First-principles data

According to r2SCAN+rVV10//rev-vdW-DF2, Si2H6* dissociation to SiH3SiH2* + H* on (CH3)3CN/Mo(110) with 2.9 (CH3)3CN species/nm² (1.75 nm² surface supercell) (remark: the same calculation in rev-vdW-DF2 missed its lab check on clean surfaces' barriers; the saddle is mainly another motion than the bond's breaking) has an E_TS − E(gas-phase reactant) of -0.07 eV.
According to rev-vdW-DF2, the reaction RhCp(CO)2* → Rh(cyclo[CCHCHCHCH])(CO)2* + H* on Rh(111) precovered with 1.3 (Cp) per nm² (1.57 nm² cell) (remark: this method missed its lab check on clean surfaces' barriers; the barrier may be too high, as the path starts above the reactants' lowest state) has an E_TS − E(gas-phase reactant) of -2.60 eV.
At the RPBE//rev-vdW-DF2 level, splitting of chemisorbed SiCl3I into adsorbed SiCl2I and a chlorine adatom on Si-terminated MoSi2(112) with the tetragonal structure shows an E_TS − E(gas-phase reactant) of 1.01 eV.
At the RPBE//rev-vdW-DF2 level, splitting of chemisorbed SiFI3 into adsorbed SiI3 and a fluorine adatom on Si-terminated TaSi2(10-12) (remark: the path may rise further; only an estimate, as no saddle converged; further bonds break past the saddle) shows an E_TS − E(gas-phase reactant) of 0.76 eV.
According to RPBE//rev-vdW-DF2, the bond-breaking step that turns adsorbed C2H6 into adsorbed C2H5 plus hydrogen adatom on Al/Ir-terminated IrAl(110) has an E_TS − E(gas-phase reactant) of 1.00 eV.
According to optB88-vdW//rev-vdW-DF2, the reaction Cu(hfac)(vtms)* → Cu(hfac)* + vtms* on Al-terminated θ-CuAl2(001) precovered with 5.5 CH3 per nm² (1.83 nm² cell, hfac: hexafluoroacetylacetonate, vtms: vinyltrimethylsilane, SiC5H12) (remark: the same calculation in rev-vdW-DF2 missed its lab check on clean surfaces' barriers; the saddle has no imaginary mode on a rigid slab; the surface itself rearranges; the layer rearranges into a higher form than its reference, and a lower one may exist; further bonds break past the saddle) has an E_TS − E(gas-phase reactant) of -1.44 eV.
According to r2SCAN+rVV10//rev-vdW-DF2, the dissociation of adsorbed (CH3)3CNH2 into adsorbed CH3C(CH2)(CH3)NH2 and H on Ru(0001) at an EtCp precoverage of 1.9 nm⁻² (1.59 nm² surface supercell) (remark: the same calculation in rev-vdW-DF2 missed its lab check on clean surfaces' barriers; any barrier to entering the layer is left out) has an E_TS − E(gas-phase reactant) of -0.49 eV.
According to RPBE//rev-vdW-DF2, SiCl3OC(CH3)(CHC(CH3)(O))* → SiCl2OC(CH3)(CHC(CH3)(O))* + Cl* on the Si-terminated IrSi(011) surface (b < a < c) has an E_TS − E(gas-phase reactant) of 0.50 eV.
According to RPBE//rev-vdW-DF2, cleavage of a bond to H in SiH3N(C(CH3)(NCH3))(CH3)* forming SiH2N(C(CH3)(NCH3))(CH3)* and H* on cobalt (0001) (remark: it probably has a faster way to split; only an estimate, as no saddle converged; a reactant or product has no intact minimum) has an E_TS − E(gas-phase reactant) of 0.30 eV.
According to RPBE//rev-vdW-DF2, the reaction Ir(acac)(CO)2* → Ir(acac)(CO)* + CO* on Ir(111) precovered with 6.2 CH3 per nm² (1.61 nm² cell, acac: acetylacetonate) has an E_TS − E(gas-phase reactant) of 1.50 eV and a change in apparent activation energy relative to the clean surface, both measured from the gas phase of 1.68 eV.
According to r2SCAN+rVV10//rev-vdW-DF2, the reaction SiBrI3* → SiI3* + Br* on Si-terminated tetragonal WSi2(112) (remark: the same calculation in rev-vdW-DF2 missed its lab check; the barrier may be far too high, as the path may not begin at the reactant's lowest pose; the saddle is mainly another motion than the bond's breaking; further bonds break past the saddle) has an E_TS − E(gas-phase reactant) of -1.07 eV.
At the RPBE//rev-vdW-DF2 level, the reaction TiI4* → TiI3* + I* on Si-terminated C49-TiSi2(021) (axes a < c < b) (remark: the saddle has no imaginary mode on a rigid slab; the surface itself rearranges; it probably has a faster way to split) shows an E_TS − E(gas-phase reactant) of -0.09 eV.
According to RPBE//rev-vdW-DF2, the reaction Ru(chd)(CO)3* → Ru(cyclo[CH2CHCHCHCHCH])(CO)3* + H* on Ru/Si-terminated CsCl-type RuSi(110) (chd: 1,3-cyclohexadiene) (remark: the barrier may be too low, as DFT didn't follow the whole path) has an E_TS − E(gas-phase reactant) of 1.37 eV.
According to optB88-vdW//rev-vdW-DF2, the reaction H2O* → OH* + H* on Si-terminated CoSi2(111) precovered with 5.4 SiCl per nm² (1.12 nm² surface supercell) (remark: the same calculation in rev-vdW-DF2 missed its lab check on clean surfaces' barriers; any barrier to entering the layer is left out) has an E_TS − E(gas-phase reactant) of -0.04 eV.
At the r2SCAN+rVV10//rev-vdW-DF2 level, the reaction cyclo[CH(SiI3)CHCHCHCH]* → (Cp)* + SiI3* on Sc/Si-terminated ScSi(010) (axes c < a < b) (remark: the same calculation in rev-vdW-DF2 missed its lab check; it probably has a faster way to split; only an estimate, as no saddle converged; a reactant or product has no intact minimum) shows an E_TS − E(gas-phase reactant) of -1.44 eV.
At the RPBE//rev-vdW-DF2 level, SiCl(CH3)3(ads) → Si(CH3)3(ads) + Cl(ads) on the W(110) surface shows an E_TS − E(gas-phase reactant) of 0.93 eV.
According to RPBE//rev-vdW-DF2, splitting of chemisorbed SiF3I into adsorbed SiF2I and a fluorine adatom on Si-terminated NiSi2(111) (remark: the path may rise further; only an estimate, as no saddle converged) has an E_TS − E(gas-phase reactant) of 0.93 eV.
According to RPBE//rev-vdW-DF2, transfer of one H atom from adsorbed cyclo[CH2CH2CH2CHCH] to the surface, giving cyclo[CH2CH2CHCHCH]*, on the aluminum-terminated (110) facet of Al3Ti has an E_TS − E(gas-phase reactant) of 1.47 eV.
According to RPBE//rev-vdW-DF2, the reaction Ru(acac)2(CO)2* → Ru(acac)2(CO)* + CO* on Al-terminated RuAl(100) precovered with 1.9 acac per nm² (1.61 nm² cell, acac: acetylacetonate) (remark: the barrier may be too high, as the path starts above the reactants' lowest state; the saddle has no imaginary mode on a rigid slab; any barrier to entering the layer is left out) has an E_TS − E(gas-phase reactant) of 1.52 eV.
According to RPBE//rev-vdW-DF2, the reaction SiI4* → SiI3* + I* on Si-terminated MnP-type RhSi(011) (axes b < a < c) (remark: it probably has a faster way to split; a reactant or product has no intact minimum) has an E_TS − E(gas-phase reactant) of 0.29 eV.
At the optB88-vdW//rev-vdW-DF2 level, the bond-breaking step that turns adsorbed AlF2I into adsorbed AlFI plus fluorine adatom on Al/Co-terminated CoAl(110) (remark: the same calculation in rev-vdW-DF2 missed its lab check) shows an E_TS − E(gas-phase reactant) of -1.34 eV.